Computed values

amorphous SiO₂ with 4.1 OH per 100 Å² of surface, reaction O-H* + Hf(OtBu)4 → O-Hf(OtBu)3* + tBuOH (Hf(OtBu)4 = tetrakis(tert-butoxo)hafnium) at a full inhibitor layer of trimethoxy(propyl)silane (bound by Si(nPr)(OMe)3 + H* → SiC5H13O2* + CH4O; 2.8 per nm²), cell footprint 1.45 nm²
functional: HSE06-D3(BJ)//r2SCAN+rVV10
remark: not checked against measurements; from a constrained structure, not a true saddle; one patch of a glass that a learned potential made; the slab has a lower form
apparent barrier (transition state vs. separated reactants): 4.18 eV
barrier height measured from the adsorbed state: 5.06 eV

clean ruthenium (0001) surface, reaction Hf(MeCp)2Me(OMe) → Hf(MeCp)2(OMe)* + Me* (Hf(MeCp)2Me(OMe) = methoxo(methyl)bis(methylcyclopentadienyl)hafnium) at a full inhibitor layer of ethanol (bound by EtOH → C2H5O* + ½ H2; 5.7 per nm²), cell footprint 1.57 nm²
functional: r2SCAN+rVV10
remark: not checked against measurements; an unconfirmed saddle; the inhibitors move aside, over an unknown barrier
apparent barrier (transition state vs. separated reactants): 1.84 eV
barrier height measured from the adsorbed state: 2.44 eV
increase in TS energy caused by the inhibitor, relative to the uninhibited surface, each at its best site: 3.55 eV